amorphous In-Ga-Zn oxide (In:Ga:Zn = 2:1:3), In atom (bonded to 6 O; to 5 O without the defect; 3.64 Å from the defect) at interstitial H (charge -1; as a hydroxyl; nearest metals Zn at 2.5 Å, Ga at 2.7 Å, Zn at 2.7 Å, In at 2.9 Å and In at 2.9 Å) by r2SCAN (remark: not checked against measurements; a learned potential made the glass; it may ionize in a larger cell; metals trap two of the electrons, and in HSE06 such forms are almost never as stable as charge +1; includes a lasting rearrangement of the glass; without the cell's charged background, about 0.2 eV higher per unit of positive charge; with the core hole its sign may differ) → initial-state In 1s binding-energy shift (relative to its element's mean in the defect-free film) -0.37 eV, initial-state In 1s binding-energy shift (relative to the same atom without the defect) -0.34 eV
non-crystalline In-Ga oxide of metal composition In:Ga = 1:2, In atom (bonded to 6 O; 2.68 Å from the defect) at interstitial H (charge -1; as H on metal; nearest metals Ga at 1.5 Å, In at 2.7 Å, Ga at 2.8 Å, Ga at 3.5 Å and Ga at 3.6 Å) by r2SCAN (remark: not checked against measurements; a learned potential made the glass; usually not the lowest form at this charge; includes a lasting rearrangement of the glass; without the cell's charged background, about 0.2 eV higher per unit of positive charge; with the core hole its sign may differ) → initial-state In 1s binding-energy shift (relative to its element's mean in the defect-free film) 0.38 eV, initial-state In 1s binding-energy shift (relative to the same atom without the defect) 0.64 eV
non-crystalline In–Ga–Zn oxide with [In]:[Ga]:[Zn] = 1:4:1, In atom (with a share of the trapped electrons; neighbours O at 2.19, 2.22, 2.23, 2.37 and 2.49 Å; nearest metal Zn at 2.61 Å; 3.01 Å from the defect) at interstitial H (charge -1; as a hydroxyl; nearest metals Ga at 2.2 Å, Ga at 2.7 Å, Ga at 2.7 Å, Ga at 2.8 Å and In at 3.0 Å) by r2SCAN (remark: not checked against measurements; a learned potential made the glass; metals trap two of the electrons, and in HSE06 such forms are almost never as stable as charge +1; includes a lasting rearrangement of the glass; without the cell's charged background, about 0.2 eV higher per unit of positive charge; with the core hole its sign may differ) → initial-state In 1s binding-energy shift (relative to its element's mean in the defect-free film) -0.36 eV, initial-state In 1s binding-energy shift (relative to the same atom without the defect) 0.09 eV
non-crystalline In–Ga–Zn oxide with [In]:[Ga]:[Zn] = 3:1:1, In atom (with a share of the trapped electrons; neighbours O at 2.09, 2.10 and 2.11 Å; nearest metal In at 2.74 Å; 2.12 Å from the defect) at an O vacancy (charge 0; the missing O was bonded to 3 In and 1 Zn; nearest metals In at 1.8 Å, In at 2.1 Å, Zn at 2.4 Å, In at 2.4 Å and Ga at 2.9 Å) by r2SCAN (remark: not checked against measurements; a learned potential made the glass; with the core hole its sign may differ) → initial-state In 1s binding-energy shift (relative to its element's mean in the defect-free film) 0.52 eV, initial-state In 1s binding-energy shift (relative to the same atom without the defect) 0.30 eV
amorphous In-Ga-Zn oxide (In:Ga:Zn = 2:3:1), In atom (bonded to 5 O; 2.40 Å from the defect) at an O vacancy (charge +2; the missing O was bonded to 2 In, 1 Ga and 1 Zn; nearest metals In at 2.0 Å, Zn at 2.0 Å, In at 2.4 Å, Ga at 2.6 Å and Ga at 3.6 Å) by r2SCAN (remark: not checked against measurements; a learned potential made the glass; without the cell's charged background, about 0.2 eV higher per unit of positive charge; with the core hole its sign may differ) → initial-state In 1s binding-energy shift (relative to its element's mean in the defect-free film) 0.08 eV, initial-state In 1s binding-energy shift (relative to the same atom without the defect) 0.01 eV
non-crystalline In–Ga–Zn oxide with [In]:[Ga]:[Zn] = 3:2:1, In atom (with a share of the trapped electrons; neighbours O at 2.10, 2.20, 2.27, 2.40 and 2.53 Å; nearest metal In at 3.00 Å; 1.9 Å from the defect) at an O vacancy (charge 0; the missing O was bonded to 3 In and 1 Ga; nearest metals In at 1.9 Å, In at 2.1 Å, In at 2.4 Å, Ga at 2.4 Å and Ga at 3.7 Å) by r2SCAN (remark: not checked against measurements; a learned potential made the glass; it may ionize in a larger cell; with the core hole its sign may differ) → initial-state In 1s binding-energy shift (relative to its element's mean in the defect-free film) 0.11 eV, initial-state In 1s binding-energy shift (relative to the same atom without the defect) 0.17 eV
amorphous In-Zn oxide (In:Zn = 2:1), In atom (bonded to 6 O; 2.58 Å from the defect) at interstitial H (charge -1; as a hydroxyl; nearest metals In at 2.4 Å, In at 2.6 Å, Zn at 2.7 Å, Zn at 2.7 Å and In at 2.8 Å) by r2SCAN (remark: not checked against measurements; a learned potential made the glass; it may ionize in a larger cell; metals trap two of the electrons, and in HSE06 such forms are almost never as stable as charge +1; without the cell's charged background, about 0.2 eV higher per unit of positive charge; with the core hole its sign may differ) → initial-state In 1s binding-energy shift (relative to its element's mean in the defect-free film) -0.27 eV, initial-state In 1s binding-energy shift (relative to the same atom without the defect) -0.36 eV
non-crystalline In-Ga oxide of metal composition In:Ga = 2:1, In atom (bonded to 5 O; to 6 O without the defect; 2.71 Å from the defect) at an O vacancy holding two H (charge +2; as one H on metal and a hydroxyl; the missing O was bonded to 2 In and 2 Ga; nearest metals Ga at 1.8 Å, Ga at 1.9 Å, In at 2.7 Å, In at 3.2 Å and Ga at 3.5 Å) by r2SCAN (remark: not checked against measurements; a learned potential made the glass; includes a lasting rearrangement of the glass; without the cell's charged background, about 0.2 eV higher per unit of positive charge; with the core hole its sign may differ) → initial-state In 1s binding-energy shift (relative to its element's mean in the defect-free film) 0.26 eV, initial-state In 1s binding-energy shift (relative to the same atom without the defect) 0.01 eV
amorphous In-Zn oxide (In:Zn = 5:1), In atom (bonded to 6 O; 3.59 Å from the defect) at interstitial H (charge -1; as H on metal; nearest metals In at 1.9 Å, In at 1.9 Å, In at 3.2 Å, In at 3.2 Å and In at 3.5 Å) by r2SCAN (remark: not checked against measurements; a learned potential made the glass; usually not the lowest form at this charge; includes a lasting rearrangement of the glass; without the cell's charged background, about 0.2 eV higher per unit of positive charge; with the core hole its sign may differ) → initial-state In 1s binding-energy shift (relative to its element's mean in the defect-free film) -0.33 eV, initial-state In 1s binding-energy shift (relative to the same atom without the defect) -0.18 eV
non-crystalline In-Ga oxide of metal composition In:Ga = 1:1, In atom (neighbours O at 2.10, 2.12, 2.13, 2.13 and 2.20 Å; nearest metal Ga at 2.95 Å; 2.36 Å from the defect) at an O vacancy (charge +2; the missing O was bonded to 1 In and 2 Ga; nearest metals Ga at 1.9 Å, Ga at 2.1 Å, In at 2.4 Å, In at 3.4 Å and In at 3.6 Å) by r2SCAN (remark: not checked against measurements; a learned potential made the glass; without the cell's charged background, about 0.2 eV higher per unit of positive charge; with the core hole its sign may differ) → initial-state In 1s binding-energy shift (relative to its element's mean in the defect-free film) 0.65 eV, initial-state In 1s binding-energy shift (relative to the same atom without the defect) 0.91 eV
non-crystalline In–Ga–Zn oxide with [In]:[Ga]:[Zn] = 4:1:1, In atom (bonded to 5 O; 3.99 Å from the defect) at an O vacancy (charge 0; the missing O was bonded to 4 In; nearest metals In at 1.9 Å, In at 2.2 Å, In at 2.3 Å, In at 2.7 Å and In at 3.9 Å) by r2SCAN (remark: not checked against measurements; a learned potential made the glass; with the core hole its sign may differ) → initial-state In 1s binding-energy shift (relative to its element's mean in the defect-free film) -0.10 eV, initial-state In 1s binding-energy shift (relative to the same atom without the defect) 0.06 eV
non-crystalline In–Ga–Zn oxide with [In]:[Ga]:[Zn] = 10:1:1, In atom (bonded to 5 O; 3.81 Å from the defect) at an O vacancy holding one H (charge -1; as H on metal; the missing O was bonded to 2 In and 1 Ga; nearest metals In at 1.6 Å, In at 2.1 Å, Ga at 2.4 Å, Zn at 3.6 Å and In at 3.9 Å) by r2SCAN (remark: not checked against measurements; a learned potential made the glass; it may ionize in a larger cell; metals trap two of the electrons, and in HSE06 such forms are almost never as stable as charge +1; without the cell's charged background, about 0.2 eV higher per unit of positive charge; with the core hole its sign may differ) → initial-state In 1s binding-energy shift (relative to its element's mean in the defect-free film) 0.08 eV, initial-state In 1s binding-energy shift (relative to the same atom without the defect) 0.08 eV
amorphous In-Ga oxide (In:Ga = 1:5), In atom (bonded to 6 O; 2.77 Å from the defect) at an O vacancy (charge 0; the missing O was bonded to 2 In and 2 Ga; nearest metals Ga at 1.0 Å, Ga at 2.2 Å, In at 2.2 Å, In at 2.8 Å and Ga at 3.2 Å) by r2SCAN (remark: not checked against measurements; a learned potential made the glass; with the core hole its sign may differ) → initial-state In 1s binding-energy shift (relative to its element's mean in the defect-free film) 0.39 eV, initial-state In 1s binding-energy shift (relative to the same atom without the defect) 0.13 eV
non-crystalline In-Zn oxide of metal composition In:Zn = 1:1, In atom (bonded to 5 O; to 4 O without the defect; 2.55 Å from the defect) at interstitial H (charge +1; as a hydroxyl; nearest metals In at 2.6 Å, Zn at 2.6 Å, In at 2.6 Å, In at 2.7 Å and In at 3.2 Å) by r2SCAN (remark: not checked against measurements; a learned potential made the glass; without the cell's charged background, about 0.2 eV higher per unit of positive charge; with the core hole its sign may differ) → initial-state In 1s binding-energy shift (relative to its element's mean in the defect-free film) 0.31 eV, initial-state In 1s binding-energy shift (relative to the same atom without the defect) -0.17 eV
am-In2O3, In atom (neighbours O at 2.00, 2.05, 2.07 and 2.19 Å; nearest metal In at 3.13 Å; 2.56 Å from the defect) at an O vacancy (charge +2; the missing O was bonded to 4 In; nearest metals In at 2.2 Å, In at 2.6 Å, In at 2.7 Å, In at 2.8 Å and In at 3.6 Å) by r2SCAN (remark: not checked against measurements; a learned potential made the glass; includes a lasting rearrangement of the glass; without the cell's charged background, about 0.2 eV higher per unit of positive charge; with the core hole its sign may differ) → initial-state In 1s binding-energy shift (relative to its element's mean in the defect-free film) 0.36 eV, initial-state In 1s binding-energy shift (relative to the same atom without the defect) 0.42 eV
non-crystalline In-Zn oxide of metal composition In:Zn = 1:5, In atom (bonded to 5 O; 2.74 Å from the defect) at interstitial H (charge +1; as a hydroxyl; nearest metals Zn at 2.2 Å, Zn at 2.4 Å, Zn at 2.4 Å, Zn at 2.7 Å and In at 2.7 Å) by r2SCAN (remark: not checked against measurements; a learned potential made the glass; includes a lasting rearrangement of the glass; without the cell's charged background, about 0.2 eV higher per unit of positive charge; with the core hole its sign may differ) → initial-state In 1s binding-energy shift (relative to its element's mean in the defect-free film) -0.03 eV, initial-state In 1s binding-energy shift (relative to the same atom without the defect) 0.02 eV
amorphous InGaZnO4, In atom (bonded to 5 O; 3.78 Å from the defect) at an O vacancy holding one H (charge -1; as H on metal; the missing O was bonded to 1 In and 2 Ga; nearest metals Ga at 1.7 Å, Ga at 1.8 Å, In at 2.4 Å, Zn at 2.8 Å and Zn at 3.2 Å) by r2SCAN (remark: not checked against measurements; a learned potential made the glass; metals trap two of the electrons, and in HSE06 such forms are almost never as stable as charge +1; without the cell's charged background, about 0.2 eV higher per unit of positive charge; with the core hole its sign may differ) → initial-state In 1s binding-energy shift (relative to its element's mean in the defect-free film) -0.10 eV, initial-state In 1s binding-energy shift (relative to the same atom without the defect) 0.07 eV
non-crystalline In–Ga–Zn oxide with [In]:[Ga]:[Zn] = 1:1:2, In atom (neighbours O at 2.06, 2.08, 2.09, 2.19 and 2.41 Å; nearest metal Ga at 2.88 Å), quenched structure 8, no defects by r2SCAN (remark: not checked against measurements; a learned potential made the glass) → initial-state In 1s binding-energy shift (relative to its element's mean in the defect-free film) 0.27 eV